Calculations on W_Ga near the a-HfO2/a-InGa3Zn2O8 interface (4.0 Å into the amorphous InGa3Zn2O8 from interface 1) with TASK (remark: one site in one model; shallow levels aren't counted; includes a wider rearrangement of the stack) yield a stable charge state at the VBM of amorphous InGa3Zn2O8 of 3 e and an equilibrium defect charge in the n-type limit, EF = EC of amorphous InGa3Zn2O8 of 2 e.

With HISS, we obtain for oxygen vacancy with 2 incorporated hydrogen atoms near the interface of amorphous Al2O3 on amorphous InGa3Zn2O8 (0.4 Å into the amorphous Al2O3 from interface 2) (remark: one site in one model; shallow levels aren't counted; the passivant doesn't stay bonded at the defect; includes a wider rearrangement of the stack) a stable charge state at the VBM of amorphous InGa3Zn2O8 of 4 e and an equilibrium defect charge in the n-type limit, EF = EC of amorphous InGa3Zn2O8 of 2 e.